We ran PET-OMAD-S (machine-learned potential) on a neutral Te antisite on the Pb site (next to 2 S and 4 Te) in ordered PbS₀.₅Te₀.₅ (P1̄, no. 2) (32-atom cell, chemical potentials of the pure elements) and found that its defect formation energy is 1.4 eV. We ran DFT-LDA on a neutral Ba vacancy in Ba2Bi2O2Te3 (C2/m) (27-atom cell, from the pure elements) (remark: doubtful: it includes the strain energy of another functional's geometry) and found that its defect formation energy is 6.9 eV. We ran PET-OMat-S (machine-learned potential) on a neutral Mo antisite on the S site (site 5 of 8) in TaWMo₂S₈ (Pm, no. 6) (24-atom cell, chemical potentials of the pure elements) (remark: doubtful: it includes the strain energy of another functional's geometry) and found that its defect formation energy is 4.3 eV. When a neutral Cu antisite on the S site (next to 3 Cr and 1 Cu) in breathing pyrochlore CuGaCr₄S₈ (28-atom cell, chemical potentials of the pure elements) is calculated with SOGGA11 (remark: not the ground state; doubtful: it includes the strain energy of another functional's geometry), the defect formation energy is 2.9 eV. We ran PET-OMat-S (machine-learned potential) on a neutral In vacancy (site 1 of 6) in In₆P₄AsSb (P3m1, no. 156) (36-atom cell, chemical potentials of the pure elements) and found that its defect formation energy is 3.6 eV. When a neutral Cu vacancy (site 1 of 2) in Cu₄ZnAl₃ (Pmma, no. 51) (32-atom cell, chemical potentials of the pure elements) is calculated with PET-OMat-S (machine-learned potential), the defect formation energy is 0.6 eV. When a neutral Sr vacancy in Sr₂MgS₃ (P3̄m1, no. 164) (24-atom cell, chemical potentials of the pure elements) is calculated with r2SCAN+rVV10, the defect formation energy is 7.9 eV. We ran HSE06 hybrid DFT on a neutral Mg vacancy in Sr₂MgCu₃As₄ (P4̄m2, no. 115) (40-atom cell, chemical potentials of the pure elements) (remark: doubtful: it includes the strain energy of another functional's geometry) and found that its defect formation energy is 2.3 eV.